Calculations on substitutional antimony on the nitrogen site (SbN) in beta-Si₃N₄ (charge -3, spin 1/2, on the N site with 3 Si at a mean 1.74 Å, about C1 symmetry, nucleus: N with 3 Si at 1.75 to 1.82 Å, 2.75 Å from the atom with the most spin) with HSE06 hybrid DFT (remark: this charge is never the stable one) yield a principal ¹⁴N hyperfine value (smallest in size) of 20.7 MHz, a principal ¹⁴N hyperfine value (middle in size) of 20.7 MHz, a principal ¹⁴N hyperfine value (largest in size) of 33.1 MHz and a core-polarization part of the isotropic ¹⁴N hyperfine coupling of -3.84 MHz.